First-principles data

According to vdW-DF2, the (001) surface of SiGe (Pmma) (11.2 Å film, hydrogen-capped) (remark: doubtful: it includes the strain energy of another functional's geometry) has a γ (relative to bulk and molecular H₂) of 0.581 J/m2.

At the PW91 level, the Ge-IV(110) surface (5.0-Å-thick slab passivated with hydrogen) (remark: doubtful: it includes the strain energy of another functional's geometry) shows a γ (relative to bulk and molecular H₂) of 0.167 J/m2.

According to r2SCAN+D4, the 2H-SiC(101̄0) surface (P6₃mc) (10.7-Å-thick slab passivated with hydrogen) (remark: doubtful: it includes the strain energy of another functional's geometry) has a γ (relative to bulk and molecular H₂) of 0.159 J/m2.

At the PET-OMat-S (machine-learned potential) level, the R8 Si(101̄1) surface (R3̄) (5.8-Å-thick slab passivated with hydrogen) shows a γ (relative to bulk and molecular H₂) of 0.041 J/m2.

At the PET-MAD-S 1.6 (machine-learned potential) level, the SnGe(0001) surface (R3̄m) (7.1-Å-thick slab passivated with hydrogen) shows a γ (relative to bulk and molecular H₂) of 0.512 J/m2.

According to BLYP, the (110) surface of C (Fd-3m) (7.5 Å film, hydrogen-capped) has a γ (relative to bulk and molecular H₂) of -0.913 J/m2.

According to r2SCAN, the (100) surface of Si3GeSn2 (Imm2) (8.2 Å film, hydrogen-capped) (remark: doubtful: it includes the strain energy of another functional's geometry) has a γ (relative to bulk and molecular H₂) of 0.244 J/m2.

According to PBEsol, the SnSi₂Ge₃(112̄0) surface (P3m1) (8.1-Å-thick slab passivated with hydrogen) has a γ (relative to bulk and molecular H₂) of 0.210 J/m2.

According to MACE-MPA-0 (machine-learned potential), the (11-20) surface of Si2GeSn (R3m) (8.2 Å film, hydrogen-capped) has a γ (relative to bulk and molecular H₂) of 0.125 J/m2.

According to PBE, the SnSiGe₂(112̄0) surface (R3m) (6.2-Å-thick slab passivated with hydrogen) (remark: doubtful: it includes the strain energy of another functional's geometry) has a γ (relative to bulk and molecular H₂) of 0.229 J/m2.

At the PBE level, the SnC(101̄0) surface (P6₃mc) (6.2-Å-thick slab passivated with hydrogen) (remark: doubtful: it includes the strain energy of another functional's geometry) shows a γ (relative to bulk and molecular H₂) of -0.188 J/m2.

According to PBE, the (100) surface of GeSi5 (Imm2) (3.9 Å film, hydrogen-capped) has a γ (relative to bulk and molecular H₂) of 0.125 J/m2.